Computed values

Within HISS, Pd₉Te₁₆N₂ (space group C2/m) (close pair) (remark: doubtful: it includes the strain energy of another functional's geometry) is found to have a pairwise interaction energy ΔE_int (positive = repulsive) of -0.692 eV. Pb4Hf2Ti2SeO11 (space group P1) (far pair) was studied in DFT (PBEsol) (remark: doubtful: the reference from which the result counts may be unsound), where its pairwise interaction energy ΔE_int (positive = repulsive) equals 0.275 eV. Within WC, Sc₂Cu₂Hf₂AsS₇ (space group P2₁/m) (middle pair) (remark: doubtful: it includes the strain energy of another functional's geometry) is found to have a pairwise interaction energy ΔE_int (positive = repulsive) of -0.243 eV. Y₆Pd₃In₂₂Sn₂ (space group P1) (close pair) was studied in r2SCAN+SOC (remark: doubtful: it includes the strain energy of another functional's geometry), where its pairwise interaction energy ΔE_int (positive = repulsive) equals 0.122 eV. Within TM, Pb₆SbSnS₈ (space group P1) (far pair) (remark: doubtful: it includes the strain energy of another functional's geometry) is found to have a pairwise interaction energy ΔE_int (positive = repulsive) of 0.038 eV. Nb₉Bi₂S₁₆ (space group C2/m) (far pair) was studied in rMS-RPBEl (remark: doubtful: it includes the strain energy of another functional's geometry), where its pairwise interaction energy ΔE_int (positive = repulsive) equals 0.248 eV. Mg₁₂CSe₁₁ (space group R3) (far pair) was studied in DFT (PBEsol) (remark: doubtful: the cells may be in different spin or electronic states, so their differences needn't come from the stated change), where its pairwise interaction energy ΔE_int (positive = repulsive) equals -0.196 eV. CdIn₅Al₂Sb₈ (space group C2) (close pair) was studied in r2SCAN meta-GGA (remark: doubtful), where its pairwise interaction energy ΔE_int (positive = repulsive) equals 0.085 eV. Zr₄Ni₇PdSb₄ (space group Cmc2₁) (far pair) was studied in HSE06 hybrid DFT (remark: doubtful: it includes the strain energy of another functional's geometry), where its pairwise interaction energy ΔE_int (positive = repulsive) equals -0.045 eV. Mn₆Cu₅AuGa₆ (space group C2/m) (close pair) was studied in HSE06 hybrid DFT (remark: doubtful: it includes the strain energy of another functional's geometry), where its pairwise interaction energy ΔE_int (positive = repulsive) equals -0.047 eV. Within CAM-B3LYP+SOC, InGa₅AlSb₇ (space group P1) (middle pair) (remark: doubtful: it includes the strain energy of another functional's geometry) is found to have a pairwise interaction energy ΔE_int (positive = repulsive) of -0.046 eV. Within HSE06 hybrid DFT, Ir₆Cu₆Al₁₁Ga (space group Cm) (far pair) (remark: doubtful: it includes the strain energy of another functional's geometry) is found to have a pairwise interaction energy ΔE_int (positive = repulsive) of 0.011 eV. Within r2SCAN meta-GGA, Ti₉Fe₂Au₁₆ (space group I4/mmm) (close pair) (remark: doubtful: the cells may be in different spin or electronic states, so their differences needn't come from the stated change) is found to have a pairwise interaction energy ΔE_int (positive = repulsive) of -0.997 eV. Hf15Te10Br2 (space group Cm) (close pair) was studied in r2SCAN meta-GGA (remark: doubtful), where its pairwise interaction energy ΔE_int (positive = repulsive) equals 0.037 eV. Au₁₆Al₇Ge (space group Fmmm) (close pair) was studied in r2SCAN+D3(BJ) (remark: doubtful: the cells may differ in a second way, such as a distortion that only some of them made, so their differences needn't come from the stated change), where its pairwise interaction energy ΔE_int (positive = repulsive) equals -0.148 eV. Within DFT (PBEsol), Sc₃Ru₃ZnGa₈ (space group Pm-3m) (far pair) (remark: doubtful: the cell, or its vacuum, may be too small for this result) is found to have a pairwise interaction energy ΔE_int (positive = repulsive) of 0.271 eV. Within r2SCAN+SOC, In₆GaSnP₆ (space group P1) (close pair) is found to have a pairwise interaction energy ΔE_int (positive = repulsive) of -1.029 eV. Within r2SCAN meta-GGA, Ti₄In₉Hg (space group Pm) (close pair) (remark: doubtful: the reference from which the result counts may be unsound) is found to have a pairwise interaction energy ΔE_int (positive = repulsive) of 0.031 eV. Within HISS, TiSn₃SAsSe₆ (space group Pm) (middle pair) (remark: doubtful: it includes the strain energy of another functional's geometry) is found to have a pairwise interaction energy ΔE_int (positive = repulsive) of -0.677 eV. Within PET-OMat-S (machine-learned potential), Sc2Co7NiAl2 (space group P21) (middle pair) is found to have a pairwise interaction energy ΔE_int (positive = repulsive) of 0.010 eV. AgAu₅Zn₃Ga₆ (space group P-62m) (close pair) was studied in HSE06 hybrid DFT (remark: doubtful: it includes the strain energy of another functional's geometry), where its pairwise interaction energy ΔE_int (positive = repulsive) equals 0.039 eV. A two-dimensional crystal of Ge₉S₉AsSe₈ (middle pair) was studied in SevenNet-l3i5 (machine-learned potential) (remark: doubtful: the cells may differ in a second way, such as a distortion that only some of them made, so their differences needn't come from the stated change), where its pairwise interaction energy ΔE_int (positive = repulsive) equals -0.125 eV. Within BEEF-vdW, Mg₁₁AuZn₂Ga₂ (space group P1) (close pair) (remark: doubtful: it includes the strain energy of another functional's geometry) is found to have a pairwise interaction energy ΔE_int (positive = repulsive) of -0.145 eV. Hg₂B₂₃P₁₀As₁₀Sb₅ (space group P1) (close pair) was studied in DFT-LDA (remark: doubtful: it includes the strain energy of another functional's geometry), where its pairwise interaction energy ΔE_int (positive = repulsive) equals -1.920 eV.